Relaxed structures from a DFT study of the gas-phase ligand exchange Sc(CH3)2Br + Al(CH3)3 → Sc(CH3)3 + Al(CH3)2Br

They can include metastable forms and fragments. Learned potentials proposed many of the starting structures.

A free molecule (1 Br, 2 C, 6 H and 1 Sc atoms, singlet), relaxed in ωB97X-D3(BJ):
10
pbc="F F F"
Sc -0.531 -0.505 0.332
Br -2.195 -2.007 1.365
C -0.93 0.547 -1.512
H -1.885 1.105 -1.466
H -1.022 -0.154 -2.365
H -0.133 1.27 -1.766
C 1.395 -0.114 1.229
H 1.812 0.858 0.905
H 2.134 -0.889 0.944
H 1.354 -0.111 2.334

A free molecule (3 C, 9 H and 1 Sc atoms, singlet), relaxed in ωB97X-D3(BJ):
13
pbc="F F F"
Sc 0.056 0.061 0.011
C -0.633 0.792 -1.934
H -0.069 1.696 -2.241
H -0.496 0.053 -2.746
H -1.702 1.081 -1.93
C 1.667 -1.417 0.111
H 2.647 -0.927 0.288
H 1.533 -2.142 0.936
H 1.777 -1.999 -0.823
C -1.04 0.611 1.823
H -0.736 1.614 2.186
H -0.872 -0.089 2.663
H -2.133 0.666 1.656

The reactants' complex (1 Al, 1 Br, 5 C, 15 H and 1 Sc atoms, singlet), relaxed in ωB97X-D3(BJ):
23
pbc="F F F"
Sc -1.612 -0.552 -0.165
Br -2.852 -2.089 -1.637
C -2.814 0.387 1.351
H -2.232 1.071 1.996
H -3.634 0.973 0.895
H -3.285 -0.371 2.004
C 0.169 -1.48 0.831
H -0.429 -1.264 1.743
H -0.241 -2.398 0.357
H 1.153 -1.791 1.215
Al 1.107 0.06 -0.274
C 2.18 -0.808 -1.664
H 2.651 -0.076 -2.343
H 1.573 -1.484 -2.293
H 2.998 -1.414 -1.238
C -0.484 1.051 -1.253
H -1.021 0.618 -2.125
H -1.195 1.704 -0.699
H 0.239 1.75 -1.701
C 1.819 1.327 1.041
H 2.61 0.876 1.666
H 2.265 2.216 0.562
H 1.037 1.693 1.73

An intermediate (1 Al, 1 Br, 5 C, 15 H and 1 Sc atoms, singlet), relaxed in ωB97X-D3(BJ):
23
pbc="F F F"
Sc -0.205 -1.431 -0.043
Br -0.624 -0.349 2.262
C 1.689 -2.448 -0.268
H 1.849 -2.841 -1.29
H 1.726 -3.317 0.418
H 2.552 -1.803 -0.019
C -1.828 -2.616 -0.848
H -1.685 -2.854 -1.919
H -2.824 -2.147 -0.742
H -1.864 -3.583 -0.31
Al -0.018 1.509 0.693
C -0.124 0.57 -1.154
H -1.059 0.117 -1.55
H -0.068 1.542 -1.671
H 0.744 0.009 -1.565
C -1.49 2.782 0.831
H -1.569 3.199 1.849
H -2.462 2.315 0.594
H -1.358 3.635 0.142
C 1.859 1.872 1.086
H 2.293 2.602 0.38
H 2.47 0.955 1.022
H 1.995 2.283 2.101
